Computed values

Task: estimate the r2SCAN on HSE06 geometries result for Co on Hf's site in monoclinic HfO2 (space group P21/c) (charge -2, spin 3/2, about C1 symmetry, nucleus: O with 2 Hf at 1.98 to 2.00 Å and 1 Co at 2.16 Å, 2.16 Å from the atom with the most spin) (remark: in a test radical the isotropic part was over 25% off the all-electron value).
Answer: a$_{iso}$(¹⁷O) -11.6 MHz and ¹⁷O axial hyperfine parameter b with A∥ = a + 2b -3.09 MHz

Q: What does transition-state theory on optB88-vdW//r2SCAN+rVV10 give for tricarbonyl(cycloheptatriene)molybdenum adsorbed on a full inhibitor layer of (dimethylamino)trimethylsilane (bound by SiMe3(NMe2) + H* → SiC3H9* + C2H7N; 2.8 per nm²) on amorphous SiO$_{2}$ surface with an OH density of 4.1 nm⁻² (1.45 nm² cell) (remark: not checked against measurements; one patch of a glass that a learned potential made; the slab has a lower form; with estimated vibrations)?
A: The log10[k$_{des}$,mol (s⁻¹)] at 150 °C is 9.3, the log10[k$_{des}$,mol (s⁻¹)] at 250 °C is 11.0 and the log10[k$_{des}$,mol (s⁻¹)] at 350 °C is 12.1.